- InAu2NiO6 (C2/c): r2SCAN+U shifted to the HSE06 gap calculated onset above band gap 0.02 eV, onset of direct absorption at 10 per μm 3.15 eV, direct absorption at 589 nm 0.00 per μm, efficiency of an ideal solar cell 0.5 μm thick by direct absorption 17.2 %
- TiGa2F6 (P-3m1): r2SCAN+U+rVV10 shifted to the HSE06 gap calculated onset above band gap 0.14 eV, onset of direct absorption at 10 per μm 3.06 eV, direct absorption at 589 nm 1.7 per μm, efficiency of an ideal solar cell 0.5 μm thick by direct absorption 23.9 %
- RhTb7Br12 (R-3): r2SCAN+rVV10 shifted to the HSE06 gap (remark: 4f levels left out) calculated onset above band gap 0.02 eV, onset of direct absorption at 10 per μm 0.71 eV, direct absorption at 589 nm 14 per μm, efficiency of an ideal solar cell 0.5 μm thick by direct absorption 12.8 %
- ZrCuNaSe3 (Pnma): r2SCAN shifted to the HSE06 gap calculated onset above band gap 0.15 eV, onset of direct absorption at 10 per μm 2.41 eV, direct absorption at 589 nm 7.8 per μm, efficiency of an ideal solar cell 0.5 μm thick by direct absorption 21.5 %
- AuTeI (P21/c): r2SCAN+rVV10 shifted to the HSE06 gap calculated onset above band gap 0.07 eV, onset of direct absorption at 10 per μm 1.65 eV, direct absorption at 589 nm 36 per μm, efficiency of an ideal solar cell 0.5 μm thick by direct absorption 30.4 %
- Sr8P5H (I-4): r2SCAN+rVV10 shifted to the HSE06 gap calculated onset above band gap 0.21 eV, onset of direct absorption at 10 per μm 2.60 eV, direct absorption at 589 nm 0.00 per μm, efficiency of an ideal solar cell 0.5 μm thick by direct absorption 13.0 %
- RuTlK2Cl6 (P-1): r2SCAN+rVV10 shifted to the HSE06 gap calculated onset above band gap 0.17 eV, onset of direct absorption at 10 per μm 3.09 eV, direct absorption at 589 nm 0.89 per μm, efficiency of an ideal solar cell 0.5 μm thick by direct absorption 11.2 %
- InAg3F6 (P21/c): r2SCAN shifted to the HSE06 gap calculated onset above band gap 0.63 eV, onset of direct absorption at 10 per μm 5.94 eV, direct absorption at 589 nm 0.00 per μm, efficiency of an ideal solar cell 0.5 μm thick by direct absorption 2.5 %
- SnBi3Rb3S8 (R-3m): r2SCAN+rVV10 shifted to the HSE06 gap calculated onset above band gap 0.65 eV, onset of direct absorption at 10 per μm 3.26 eV, direct absorption at 589 nm 0.00 per μm, efficiency of an ideal solar cell 0.5 μm thick by direct absorption 7.6 %
- WMnBiO6 (Cc): r2SCAN+U shifted to the HSE06 gap calculated onset above band gap 0.22 eV, onset of direct absorption at 10 per μm 3.01 eV, direct absorption at 589 nm 0.00 per μm, efficiency of an ideal solar cell 0.5 μm thick by direct absorption 5.2 %
- Bi2BaSe4 (Cmcm): r2SCAN shifted to the HSE06 gap + SOC calculated onset above band gap 0.21 eV, onset of direct absorption at 10 per μm 1.49 eV, direct absorption at 589 nm 34 per μm, efficiency of an ideal solar cell 0.5 μm thick by direct absorption 10.8 %
- ZrNa2Se2S (C2/m): r2SCAN shifted to the HSE06 gap calculated onset above band gap 0.39 eV, onset of direct absorption at 10 per μm 2.71 eV, direct absorption at 589 nm 0.00 per μm, efficiency of an ideal solar cell 0.5 μm thick by direct absorption 9.6 %
- AuLaBaTe3 (Cmcm): r2SCAN+rVV10 shifted to the HSE06 gap calculated onset above band gap 0.58 eV, onset of direct absorption at 10 per μm 2.62 eV, direct absorption at 589 nm 2.1 per μm, efficiency of an ideal solar cell 0.5 μm thick by direct absorption 16.7 %
- VSe2Br2 (P-1): r2SCAN+rVV10 shifted to the HSE06 gap calculated onset above band gap 0.12 eV, onset of direct absorption at 10 per μm 2.70 eV, direct absorption at 589 nm 0.00 per μm, efficiency of an ideal solar cell 0.5 μm thick by direct absorption 17.3 %
- Fr3TiF6 (Immm): r2SCAN+U shifted to the HSE06 gap calculated onset above band gap 4.78 eV, onset of direct absorption at 10 per μm 7.87 eV, direct absorption at 589 nm 0.00 per μm, efficiency of an ideal solar cell 0.5 μm thick by direct absorption 0.4 %
- CeLa2Cs2Se6 (C2/m): r2SCAN+rVV10 shifted to the HSE06 gap calculated onset above band gap 0.19 eV, onset of direct absorption at 10 per μm 2.60 eV, direct absorption at 589 nm 0.00 per μm, efficiency of an ideal solar cell 0.5 μm thick by direct absorption 14.8 %